## Li3PS4 [I-42m], -0.75% biaxial strain in the (110) plane
GLLB-SC results
remark: doubtful
mh* (harmonic average over directions): 1.564 m_e